Computed values

Q: What does r2SCAN give for the (101) surface of Cu2InAlSe4 [I-4] (ending in Se over In, Se and Al, from the bulk band edges)?
A: The electron affinity (EA) is 4.56 eV.

Q: What does HSE06 give for a random alloy of PbTe0.886Se0.114 [Fm-3m]?
A: The calculated Eg is 1.07 eV.

Q: What does r2SCAN give for B2 La3 N4 [Immm, #71]?
A: The average volume per atom is 14.2 Å³/atom.

Q: What does r2SCAN with HSE06 band edges give for Al replacing Be in B2 Be1 Na2 O5 [C2/c, #15]?
A: The spectral width of the emission at T = 300 K (h⁺ capture, initial q = 0) is 1.13 eV.

Q: What does r2SCAN+rVV10 give for a (01-12)-oriented surface of Bi10 Se3 [R-3m, #166] (Se-terminated, with Bi, Bi, Bi and Bi beneath)?
A: The scalar surface stress ½ Tr f (positive if tensile) is 1.0 N/m.

Q: What does PBE0 give for the Fe–C complex (Fe(Ga)–C(O)) in β-Ga2O3 [C2/m, #12]?
A: The ε(+3/+1) − Ev is 2.81 eV, the ε(+1/0) − Ev is 3.07 eV, the acceptor ionization energy (0/−1) is 3.80 eV and the ε(−1/−2) − Ev is 4.55 eV.

Task: estimate the PBE0 result for the In–F complex (In(Hf)–F(O)) in baddeleyite-type HfO2.
Answer: association energy (F(O)^{+1} + In(Hf)^{0} -> (F(O)–In(Hf))^{+1}, energy released on pairing) 0.31 eV, association energy (F(O)^{+1} + In(Hf)^{-1} -> (F(O)–In(Hf))^{0}, energy released on pairing) 0.55 eV and association energy (F(O)^{-1} + In(Hf)^{-1} -> (F(O)–In(Hf))^{-2}, energy released on pairing) 1.27 eV

Q: What does r2SCAN give for a (311)-oriented surface of Cd1 Nd1 Ni4 [F-43m, #216] (Ni-terminated, with Nd beneath and, on the other side, Cd-terminated, with 3 Ni beneath)?
A: The average surface energy is 1.63 J/m^2 and the average isotropic surface stress (positive = tensile) is 1.9 N/m.

Q: What does HSE06 give for a (100)-oriented surface of arsenopyrite-type FeSbS (Sb-terminated, with Fe beneath, from the bulk band edges)?
A: The ionization potential is 5.21 eV.

Q: What does HSE06 give for Cl replacing O in Lu2 O11 Ti4 [C2/c, #15] (8f site at (0.22, 0.15, 0.79)) (remark: further charges may be stable)?
A: The ε(+1/0) − Ev is 3.94 eV and the donor ionization energy (+1/0) is 0.87 eV.

Task: estimate the r2SCAN+rVV10 with HSE06 band edges result for F on O's site in C18H32CdN6O8 [C2] (site 4c at 0.07 0.29 0.31).
Answer: N_unpaired (q = +1) 0.00, N_unpaired (q = 0) 1 and N_unpaired (q = -1) 0.00

Q: What does r2SCAN give for the (100) surface of Co2ZnGe [Fm-3m] (ending in half a plane of ZnGe over 2 Co)?
A: The perpendicular relaxation of the outermost zinc atoms away from the slab's central plane is -0.07 Å and the perpendicular relaxation of the outermost germanium atoms away from the slab's central plane is -0.11 Å.